With HSE06, we obtain for the F interstitial in monoclinic ZrO2 (spin state with total moment 1 μB for defect charge 0 and 0 μB for defect charge -1, metastable form of the defect at charge -1) (remark: the host also self-traps holes; such barriers missed their lab check, and real ones can be far lower) a Marcus barrier for valence-band hole capture by the -1 charge state of 0.00 eV.
Calculations on Cr on Al's site in α-Al2O3 (space group R-3c) (net spin 3 μB at charge 0 and 4 μB at charge -1) with HSE06 (remark: such barriers missed their lab check, and real ones can be far lower) yield an electron capture barrier from Marcus theory (initial charge state 0) of 0.04 eV.
Calculations on the vacancy–H complex (Va_Ga–H_i) in GaN (gallium nitride) (μ_tot(q = 0) = 2 μB, μ_tot(q = -1) = 1 μB) with HSE06 (remark: the spin is unsure; the carrier changes its orbital on the way; such barriers missed their lab check, and real ones can be far lower) yield an electron capture barrier from Marcus theory (initial charge state 0) of 0.89 eV, a classical thermal barrier for hole capture from the 1D configuration-coordinate model, starting charge state -1 of 0.81 eV and a Marcus barrier for valence-band hole capture by the -1 charge state of 0.28 eV.
With HISS, we obtain for the Ag–H complex (Ag_Si–H_i) in Si (μ_tot(q = 0) = 2 μB, μ_tot(q = -1) = 1 μB) (remark: the spin is unsure; such barriers missed their lab check, and real ones can be far lower) an electron capture barrier from Marcus theory (initial charge state 0) of 0.15 eV and a Marcus barrier for valence-band hole capture by the -1 charge state of 1.04 eV.
With DD-r²SCAN, we obtain for substitutional Ru on the Hf site in monoclinic HfO2 (spin state with total moment 1 μB for defect charge -3 and 0 μB for defect charge -4, metastable form of the defect at charge -3) (remark: one charge is never the lowest (negative U); a lower electronic state was found; the carrier changes its orbital on the way; one vibration describes it poorly; the host also self-traps holes; such barriers missed their lab check, and real ones can be far lower) a Marcus barrier for valence-band hole capture by the -4 charge state of 1.69 eV.
Calculations on the N interstitial in 4H-SiC (space group P63mc) (spin state with total moment 1 μB for defect charge 0 and 0 μB for defect charge -1, metastable form of the defect at charge 0) with HSE06 (remark: the carrier changes its orbital on the way; such barriers missed their lab check, and real ones can be far lower) yield an electron capture barrier from Marcus theory (initial charge state 0) of 0.00 eV, a classical thermal barrier for hole capture from the 1D configuration-coordinate model, starting charge state -1 of 0.60 eV and a Marcus barrier for valence-band hole capture by the -1 charge state of 0.06 eV.
Calculations on a vacant N site in beta-Si3N4 (space group P63/m) (N sublattice position coordinated by 3 Si atoms, mean separation 1.73 Å, total spin magnetization 0 μB (charge state +3), 1 μB (charge state +2)) with r²SCAN (remark: one charge is never the lowest (negative U); the carrier changes its orbital on the way; such barriers missed their lab check, and real ones can be far lower) yield an electron capture barrier from Marcus theory (initial charge state +3) of 1.18 eV, a classical thermal barrier for hole capture from the 1D configuration-coordinate model, starting charge state +2 of 0.33 eV and a Marcus barrier for valence-band hole capture by the +2 charge state of 0.31 eV.
With r²SCAN, we obtain for Te on O's site in α-quartz SiO2 (space group P3221) (net spin 2 μB at charge +2 and 1 μB at charge +1, in a metastable form at charge +1) (remark: the carrier changes its orbital on the way; one vibration describes it poorly; from an extrapolated curve; such barriers missed their lab check, and real ones can be far lower) an electron capture barrier from Marcus theory (initial charge state +2) of 1.90 eV and a Marcus barrier for valence-band hole capture by the +1 charge state of 0.08 eV.
With HISS, we obtain for the C interstitial in monoclinic Ga2O3 (μ_tot(q = -1) = 1 μB, μ_tot(q = -2) = 0 μB) (remark: the host also self-traps holes; such barriers missed their lab check, and real ones can be far lower) a Marcus barrier for valence-band hole capture by the -2 charge state of 1.69 eV.
With r²SCAN, we obtain for a N antisite on the Al site in AlN (aluminum nitride) (spin state with total moment 2 μB for defect charge -2 and 1 μB for defect charge -3, metastable form of the defect at charge -3) (remark: the carrier moves to other atoms on the way, and a lower barrier may exist; such barriers missed their lab check, and real ones can be far lower) a Marcus barrier for valence-band hole capture by the -3 charge state of 0.99 eV.
Calculations on substitutional N on the O site in ZnO (zinc oxide) (μ_tot(q = +3) = 2 μB, μ_tot(q = +2) = 1 μB) with DD-r²SCAN (remark: one charge is never the lowest (negative U); such barriers missed their lab check, and real ones can be far lower) yield an electron capture barrier from Marcus theory (initial charge state +3) of 0.09 eV, a classical thermal barrier for hole capture from the 1D configuration-coordinate model, starting charge state +2 of 0.00 eV and a Marcus barrier for valence-band hole capture by the +2 charge state of 0.00 eV.
Calculations on substitutional Re on the Ga site in InGaZnO4 (indium gallium zinc oxide) (space group P2/m) (cation-ordered cell, M = 0 μB at charge +4, M = 1 μB at charge +3) with r²SCAN (remark: one charge would lose its carrier to a band; such barriers missed their lab check, and real ones can be far lower) yield an electron capture barrier from Marcus theory (initial charge state +4) of 0.41 eV, a classical thermal barrier for hole capture from the 1D configuration-coordinate model, starting charge state +3 of 0.30 eV and a Marcus barrier for valence-band hole capture by the +3 charge state of 0.29 eV.